Formula, Space group, Functional, Result
CsSiTe2, P1, DFT-r2SCAN, cell volume per atom 50 Å³/atom
CaHg2Cd2O4(OH)Cl, C2/m, HSE06+D3, cell volume per atom 16 Å³/atom
AgAlGeS4, I-4, DFT-HSE06, "theoretical smallest direct band-gap energy Eg,dir 3.63 eV; theoretical band gap including spin-orbit coupling 3.37 eV; density 3.46 g/cm3; energy above the convex hull of competing phases 15 meV atom⁻¹"
ordered In1.5Ga0.5S3, I4_1/amd, DFT-r2SCAN, cell volume per atom 23 Å³/atom